Computed values

We ran PBE0 on zinc-blende GaAs in F-43m and found that its theoretical widest gap near the Fermi level is 1.825 eV and its theoretical gap between filled and empty levels is 1.825 eV. Measurements on GaAs (F-43m) find a band gap of 1.42 eV (cubic, direct).

We ran PBE on a (10-10)-oriented Zr2HfN3 surface in P-3m1, #164 (t_film = 5.5 Å) (remark: doubtful: it includes the strain energy of another functional's geometry) and found that its surface energy is 2.6 J/m².